r2SCAN+SOC gives a neutral ruthenium vacancy (14-fold site) in V-Mo-Ru compound V₂MoRu₃ (P4/mmm) (24-atom cell, from the pure elements) a defect formation energy of 1.70 eV.
GGA-PBEsol predicts that neutral rhodium on the palladium site in Y₃RhPd₂In₂Sn (Cm) (27-atom cell, from the pure elements) has a defect formation energy of 0.25 eV.
r2SCAN meta-GGA predicts that neutral selenium on the tellurium site (site 1 of 4) in HfZrSe₂Te₂ (Pm) (24-atom cell, from the pure elements) (remark: doubtful: it includes the strain energy of another functional's geometry) has a defect formation energy of -0.82 eV.
rMS-RPBEl predicts that neutral tellurium on the silver site (site 1 of 3) in silver bismuth telluride (Ag₅BiTe₆) (C2/m) (36-atom cell, from the pure elements) (remark: doubtful: it includes the strain energy of another functional's geometry) has a defect formation energy of 0.03 eV.
HSE06 hybrid DFT gives a neutral platinum vacancy (site 2 of 5) in ordered PtSe₁.₈Te₀.₂ (P1) (30-atom cell, from the pure elements) (remark: doubtful: it includes the strain energy of another functional's geometry) a defect formation energy of 3.84 eV.
r2SCAN meta-GGA gives neutral magnesium on the molybdenum site in Mg-Mo-Rh compound MgMoRh₂ (P4/mmm) (32-atom cell, from the pure elements) a defect formation energy of -0.02 eV.
DFT-LDA predicts that neutral aluminum on the scandium site (site 1 of 2) in scandium gallium aluminum nitride (Sc₂GaAlN₄) (Pm) (32-atom cell, from the pure elements) (remark: doubtful: it includes the strain energy of another functional's geometry) has a defect formation energy of 0.88 eV.
r2SCAN meta-GGA gives neutral cobalt on the phosphorus site (next to 2 Co, 4 Cr and 2 P) in cobalt chromium phosphide (CoCrP₂) (Pmc2₁) (32-atom cell, from the pure elements) (remark: doubtful) a defect formation energy of 2.83 eV.
HSE06 hybrid DFT gives neutral gallium on the antimony site (site 4 of 4) in In₅GaAs₂Sb₄ (P1) (36-atom cell, from the pure elements) (remark: doubtful: it includes the strain energy of another functional's geometry) a defect formation energy of 1.67 eV.
GGA-PBEsol gives a neutral Ag vacancy in Ca2AgIn8 (P4/mmm) (44-atom cell, from the pure elements) a defect formation energy of 0.42 eV.
vdW-DF predicts that a neutral hydrogen vacancy (site 4 of 4) in aluminum hydride (AlH₃) (Cmcm) (72-atom cell, Al-rich) (remark: doubtful: it includes the strain energy of another functional's geometry) has a defect formation energy of 1.19 eV.
SevenNet-l3i5 (machine-learned potential) predicts that neutral arsenic on the antimony site (4-fold site) in Sr₂Cu₄AsSb₃ (P4̄m2) (30-atom cell, from the pure elements) has a defect formation energy of -0.16 eV.
vdW-DF2 gives a neutral titanium vacancy (15-fold site) in titanium nickel silicide (Ti₃Ni₂Si₃) (Cmcm) (48-atom cell, from the pure elements) (remark: doubtful: it includes the strain energy of another functional's geometry) a defect formation energy of 2.43 eV.
r2SCAN+SOC gives a neutral Y vacancy (next to 1 P, 2 Pt and 3 Se) in Y8Pt3PSe4 (R-3m) (32-atom cell, from the pure elements) (remark: doubtful: it includes the strain energy of another functional's geometry) a defect formation energy of 3.13 eV.
HSE06 hybrid DFT predicts that a neutral oxygen vacancy in SnB₂TiO₆ (R3̄) (40-atom cell, from the pure elements) (remark: doubtful: it includes the strain energy of another functional's geometry) has a defect formation energy of 5.68 eV.
MACE-MPA-0 (machine-learned potential) predicts that neutral platinum on the silicon site (site 2 of 2) in lanthanum thorium platinum silicide (LaThPt₄Si₄) (C2/m) (30-atom cell, from the pure elements) has a defect formation energy of -0.14 eV.
r2SCAN meta-GGA predicts that a neutral iodine vacancy (site 1 of 3) in copper iodide (CuI₃) (P1̄) (32-atom cell, Cu-rich) has a defect formation energy of 0.24 eV.
r2SCAN meta-GGA predicts that a neutral Te-on-Se antisite in YAgSeTe (Cmm2) (32-atom cell, from the pure elements) has a defect formation energy of 0.74 eV.
MACE-MPA-0 (machine-learned potential) predicts that a neutral Ni vacancy (next to 8 Al, 5 Ni and 1 Pt) in PtNi3Al4 (I4/mmm) (32-atom cell, from the pure elements) has a defect formation energy of 1.04 eV.
r2SCAN meta-GGA predicts that a neutral sulfur vacancy in Zr₄InC₂S (P6̄m2) (32-atom cell, from the pure elements) has a defect formation energy of 4.55 eV.
MACE-MPA-0 (machine-learned potential) gives a neutral oxygen vacancy in strontium scandium oxide (SrSc₂O₄) (Fd3̄m) (56-atom cell, from the pure elements) a defect formation energy of 4.85 eV.
PET-OMat-S (machine-learned potential) gives a neutral rhodium vacancy (site 2 of 4) in ordered Sr₀.₇₅Ca₀.₂₅Rh₂ (Cm) (36-atom cell, from the pure elements) a defect formation energy of 0.94 eV.
HSE06 hybrid DFT predicts that a neutral oxygen vacancy (site 3 of 3) in vanadium aluminum oxide (VAl₄O₇) (Cmcm) (24-atom cell, from the pure elements) has a defect formation energy of 6.18 eV.
DFT-LDA predicts that neutral selenium on the platinum site (site 2 of 3) in ordered PtSe₁.₆Te₀.₄ (P3̄m1) (45-atom cell, from the pure elements) (remark: doubtful: it includes the strain energy of another functional's geometry) has a defect formation energy of 1.32 eV.